{"formula": "rhombohedral LaAlO3", "sg": "R-3c", "case": "N on O's site next to N on O's site, charge +3, C1 symmetry, atom: the other of the defect's two N, with 1 N, 1 Al and 2 La as neighbours", "xc": "r²SCAN", "single-atom (Einstein) wavenumber (stiffest axis, with all other atoms held) [cm-1]": 1301, "single-atom (Einstein) wavenumber (middle axis, with all other atoms held) [cm-1]": 532, "single-atom (Einstein) wavenumber (softest axis, with all other atoms held) [cm-1]": 345}
{"formula": "4H-SiC", "case": "pair made of a substitutional S impurity at the C site and a C vacancy, 4H polytype, charge 0, C1 symmetry, atom: the defect's S, with 4 Si as neighbours", "xc": "PBEsol at r2SCAN's lattice", "remark": "the structure may be metastable in r2SCAN", "single-atom (Einstein) wavenumber (stiffest axis, with all other atoms held) [cm-1]": 407}
{"formula": "ZrSiO4", "sg": "I4_1/amd", "case": "pair made of a substitutional N impurity at the O site and a substitutional P impurity at the Si site, charge -2, Cs symmetry, atom: the defect's N, with 1 P, 2 Zr and 2 O as neighbours", "xc": "r²SCAN", "single-atom (Einstein) wavenumber (stiffest axis, with all other atoms held) [cm-1]": 993, "single-atom (Einstein) wavenumber (middle axis, with all other atoms held) [cm-1]": 635, "single-atom (Einstein) wavenumber (softest axis, with all other atoms held) [cm-1]": 324}
{"formula": "monoclinic HfO2", "sg": "P21/c", "case": "C on O's site next to Sc on Hf's site, charge +1, at a 3-fold site of O, C1 symmetry, atom: the defect's C, with 1 O, 1 Sc and 2 Hf as neighbours", "xc": "r²SCAN", "remark": "the ground state's spin is unsure", "single-atom (Einstein) wavenumber (stiffest axis, with all other atoms held) [cm-1]": 990, "single-atom (Einstein) wavenumber (middle axis, with all other atoms held) [cm-1]": 439, "single-atom (Einstein) wavenumber (softest axis, with all other atoms held) [cm-1]": 406}
{"formula": "zinc-blende InP", "case": "pair made of a substitutional Mg impurity at the In site and antisite P on the In sublattice, charge -1, C1 symmetry, atom: the defect's P, with 3 P as neighbours", "xc": "r²SCAN", "remark": "further local modes may be missing", "single-atom (Einstein) wavenumber (stiffest axis, with all other atoms held) [cm-1]": 327, "single-atom (Einstein) wavenumber (middle axis, with all other atoms held) [cm-1]": 311, "single-atom (Einstein) wavenumber (softest axis, with all other atoms held) [cm-1]": 228}
{"formula": "CuAu-I ordered In0.5Ga0.5As", "sg": "P-4m2", "case": "pair made of H at an interstitial site and H at an interstitial site, In and Ga in alternate (001) planes (the real alloy is mostly random), charge 0, Cs symmetry, atom: the other of the defect's two H, with 1 H as neighbours", "xc": "r²SCAN", "single-atom (Einstein) wavenumber (stiffest axis, with all other atoms held) [cm-1]": 2990, "single-atom (Einstein) wavenumber (middle axis, with all other atoms held) [cm-1]": 442, "single-atom (Einstein) wavenumber (softest axis, with all other atoms held) [cm-1]": 430}
{"formula": "wurtzite AlN", "sg": "P63mc", "case": "Be on Al's site, charge 0, C3v symmetry, atom: the defect's Be, with 3 N as neighbours", "xc": "RPBE at r2SCAN's lattice", "single-atom (Einstein) wavenumber (stiffest axis, with all other atoms held) [cm-1]": 638}